SrLa2YFe (P4/mmm) / r2SCAN / Sr-4d N(EF) per eV per Sr atom 0.59 / La-5d N(EF) per eV per La atom 0.70 / La-4f N(EF) per eV per La atom 0.076 / Y-4d N(EF) per eV per Y atom 0.80 / Fe-3d N(EF) per eV per Fe atom 0.28
ScCu4Zn2Al (#166) / r2SCAN / Sc-3d N(EF) per eV per Sc atom 1.13 / Cu-3d N(EF) per eV per Cu atom 0.081 / Zn-3d N(EF) per eV per Zn atom 0.012 / Al-3p N(EF) per eV per Al atom 0.22